DFT results

## unsupported 8-cation-layer (101) slab cleaved from ferroelectric o-Hf0.5Zr0.5O2 (Pca21), polar axis c, Hf and Zr in alternate planes, with 1 × (O added as a peroxide) on each face per 37 Å² cell
r²SCAN on r²SCAN+rVV10 geometries results
remark: not checked against measurements; it may have no barrier to the lower form; only metastable
E_vac at the face with positive polarisation charge referenced to E_vac at the face with negative polarisation charge: -2.22 eV

## the gas-phase protolysis Si(CH3)3(N(CH3)2) + CH3CH2OH → Si(CH3)3(OCH2CH3) + HN(CH3)2
PBE0-D3(BJ)//ωB97X-D3(BJ) results
enthalpy change from reactants to products at 298 K: -47.9 kJ mol⁻¹

## the reaction CH3CH2I* → CH2CH2I* + H* on Ru(0001) precovered with 1.3 PhEt per nm², 1.59 nm² cell, PhEt: ethylbenzene
harmonic transition-state theory on optB88-vdW//rev-vdW-DF2 results
remark: the same calculation in rev-vdW-DF2 missed its lab check on clean surfaces' barriers; any barrier to entering the layer is left out; may be too fast, as any rise to the separated fragments isn't counted; a reactant or product has no intact minimum; further bonds break past the saddle
log10 γ (reaction probability per gas-phase collision with the surface, no blocking by the layer, 300 °C): 0.0

## silicon-rich hydrogenated amorphous silicon nitride (SiN:H) with 13% H (modelled as Si52N56H16), reaction Si-H + NH3 → Si-NH2 + H2 of one molecule with one Si-H bond, at one 1.49 Å bond picked for a low transition state, with the attacked Si bonded to 2 H and 2 N, and the leaving H to 1 Si
PBE0-D3(BJ) on r²SCAN+rVV10 geometries results
remark: the same calculation in r2SCAN+rVV10 missed its lab check on reaction energies; the glass is a bond-switching model
ΔE_rxn (vs. free molecule + empty glass, by-product removed to the gas phase, negative = favourable): -0.69 eV

## In-doped polar orthorhombic ZrO2 (Pca2₁) with In on 6.25% of cation sites and charge-compensating vacancies on 1.56% of O sites, clamped to the polar phase's (111) plane at 0% biaxial strain, in its own lowest orientation, one quasi-random Zr30In2O63 cell
LDA results
remark: not checked against measurements
smallest pseudocubic lattice constant: 5.024 Å
intermediate pseudocubic lattice constant: 5.045 Å
longest pseudocubic lattice parameter: 5.220 Å

## perovskite SrZrO3 with 2 In substituting for Zr and 1 O vacancy per 8 formula units, lowest arrangement found, stress-free, space group Pm
DD-PBE0 on r²SCAN+rVV10 geometries results
remark: not checked against measurements
theoretical energy band gap: 4.27 eV

## acetone adsorbed on Si(111), with one H on each top Si atom, coverage 0.87 per nm², reacted: C3H7O (with H from the surface, on Si)
ωB97M-V//r²SCAN+rVV10 results
remark: not checked against measurements; other products may be lower
reactive adsorption energy relative to the gas-phase molecule (negative = exothermic): -1.72 eV

## AlClF2/NiAl(100) (Al-terminated)
RPBE//rev-vdW-DF2 results
remark: the same calculation in rev-vdW-DF2 missed its lab check
adsorption energy E_ads (negative = bound): -2.04 eV
formation energy taking Al(s), HCl(g), HF(g) and H2(g) as the reference states: -5.35 eV

## VP2 [C2/m], r2SCAN structure, axes b < c < a
PBEsol + Boltzmann transport with a constant mean free path results
remark: not checked against measurements
three-axis average of the transverse orbital MR at a field-mean free path product of 100 T nm: 4.3 %
three-axis average of the transverse orbital MR at a field-mean free path product of 1000 T nm: 110 %
orbital Δρ/ρ (B ∥ I, three-axis average, Bℓ = 100 T nm): 1.5 %
orbital Δρ/ρ (B ∥ I, three-axis average, Bℓ = 1000 T nm): 24 %

## amorphous In-Zn oxide (In:Zn = 2:1), O atom (neighbours Zn at 1.96 Å (which has 4 O), Zn at 2.01 Å (5 O), In at 2.09 Å (5 O), In at 2.52 Å (6 O)), defect-free, quenched sample 2, 1 eV broadening, energy scale calibrated to ZnO's measured peak
r²SCAN with half a core hole results
remark: not checked against measurements; a learned potential made the glass
absorption cross-section at the only O K-edge peak: 1.28 Mb

## gas-phase dissociative ionization e⁻ + ScH(tBu)2 → ScH(tBu)⁺ + tBu + 2 e⁻
r²SCAN-D4//ωB97X-D3(BJ) results
remark: not checked against measurements
thermodynamic energy threshold E_thr at 0 K: 7.98 eV

## Al replacing Si near the interface of SiO2 on the polar Al0.25Ga0.75N surfaces, 1.7 Å into the amorphous SiO2 from interface 1, the metal face, (0001), of Al0.25Ga0.75N against SiO2, at a site bonded to 4 O
HISS results
remark: one site in one model; shallow levels aren't counted
stable defect charge at E_F − E_V = 0, with E_V that of Al0.25Ga0.75N: 1 e
stable charge state for the Fermi level at the Al0.25Ga0.75N conduction band minimum: -1 e

## elementary step COH* → OH* + C* on Ti5Si3(0001) with mixed Si/Ti termination
optB88-vdW//rev-vdW-DF2 results
remark: not checked against measurements; the program warned about an electronic state; an adsorbed atom has sunk below the surface
ΔE_r (each adsorbed species calculated separately): -4.67 eV

## EtCp-covered Ir(211) surface (2.2 ligands/nm²) with one H adatom added, 1.82 nm² cell
RPBE//rev-vdW-DF2 results
remark: the same calculation in rev-vdW-DF2 missed its lab check on clean surfaces
formation energy w.r.t. H2 gas: -0.47 eV

## monoclinic HfO2 [P21/c, monoclinic], defect pair of N in an interstitial position and Zr at the Hf position, charge +1, atom: Zr with 7 O at 2.12 to 2.23 Å and 1 N at 2.16 Å, part of the defect
PBEsol ΔSCF on r²SCAN geometries results
remark: such values missed their lab check, which had only other elements
Zr 3d core-level shift with respect to Zr_Hf in the 0 charge state: -0.03 eV

## amorphous Ga2O3 (a-Ga2O3), Ga atom (bonded to 5 O; 2.40 Å from the defect) at interstitial H (charge -1; as a hydroxyl; nearest metals Ga at 2.4 Å, Ga at 2.6 Å, Ga at 2.8 Å, Ga at 2.8 Å and Ga at 2.9 Å)
r2SCAN results
remark: not checked against measurements; a learned potential made the glass; metals trap two of the electrons; without the cell's charged background, about 0.2 eV higher per unit of positive charge; with the core hole its sign may differ
Ga 1s binding energy shift without final-state effects, relative to the Ga average in the defect-free film: 0.19 eV
initial-state Ga 1s core-level binding energy shift relative to the same atom in the defect-free structure: 0.07 eV